Simulation summary

Within DFT (r2SCAN), orthorhombic intermetallic Ti$_{2}$NbIr (Ama2) is found to have a formation energy per atom of -0.60 eV per atom.

cubic intermetallic LaYIrPd (F$\bar{4}$3m) was studied in DFT (PBEsol), where its C44 equals 27.28 GPa, its polarization-averaged intraband plasma energy equals 5.012 eV, its ρ × λ (directional average) equals 11.89 10⁻¹⁶ Ω m², its Poisson's ratio (Hill) equals 0.375, its isotropic aggregate V$_{P}$ equals 3.779 km/s and its v$_{t}$ (polycrystal) equals 1.690 km/s.

Within PET-MAD-S 1.6 (machine-learned potential), ZnAlAsS (R3m) is found to have a frequency of the lowest Γ-point optical mode (negative values denote imaginary frequencies) of 72.82 cm-1.

BaNb2O6 (C2/m) was studied in PET-MAD-S 1.6 (machine-learned potential), where its VRH shear modulus G equals 40.12 GPa, its VRH-averaged elastic modulus E equals 103.9 GPa, its Poisson's ratio (Hill) equals 0.294, its isotropic aggregate V$_{P}$ equals 5.280 km/s, its v$_{t}$ (polycrystal) equals 2.850 km/s and its elastic-constant Debye temperature T$_{D}$ equals 378.6 K.

Within MS-PBEl, TiNbAs (P4/nmm) is found to have a density of electronic states g(E) within roughly 0.2 eV on either side of the Fermi level of 0.633 states/eV per atom.

monoclinic intermetallic Sc$_{4}$TiVNi$_{6}$ (C2/m) (15 GPa) was studied in vdW-DF-C09, where its volume equals 13.1 Å3/atom.

Cu3Si (P4/mmm) (on the lattice of Ru3Si) was studied in LDA (VWN), where its density of electronic states g(E) within roughly 0.2 eV on either side of the Fermi level equals 0.294 states/eV per atom and its average Fermi velocity equals 8.364 10⁵ m/s.

tetragonal intermetallic TiAu$_{2}$ (I4/mmm) (ε_[100] = +1.6%, uniaxial) was studied in PBEsol+DMFT, where its largest long-lived d-shell local moment in the paramagnetic state equals 0.416 Bohr magnetons, its largest unscreened (instantaneous) d-shell local moment equals 1.686 Bohr magnetons and its ratio of the quasiparticle effective mass to the band mass equals 1.491.

tetragonal Cu$_{2}$CdTiS$_{4}$ (copper cadmium titanium sulfide) (I$\bar{4}$2m) was studied in AM05 (remark: doubtful), where its hole eff. mass (directional harmonic avg.) equals 1.070 m₀.

Sn8GeSi (I-4) was studied in DFT (r2SCAN), where its ρ equals 5.413 g/cm³, its average nearest-neighbor distance ⟨d$_{NN}$⟩ equals 2.638 angstrom, its cell length a equals 10.06 angstrom, its cell parameter along the c axis equals 6.372 angstrom, its average distance d$_{avg}$ from Ge to the 4 nearest atoms equals 2.660 angstrom and its average distance d$_{avg}$ from Sn to the 4 nearest atoms equals 2.789 angstrom.

monoclinic intermetallic YCoNi$_{3}$Sn (P2/m) was studied in DFT (r2SCAN) (remark: doubtful: a missing or small moment may come from starting with too little spin, or none), where its formation energy per atom equals -0.26 eV per atom.

Sr2ZrPdO6 (Fm-3m) was studied in hybrid DFT (HSE06), where its VRH shear modulus G equals 99.91 GPa, its VRH-averaged elastic modulus E equals 252.5 GPa, its C11 equals 367.3 GPa, its C12 equals 83.33 GPa, its C44 equals 78.72 GPa and its ω$_{max}$(Γ) of the simulation cell equals 842.9 cm-1.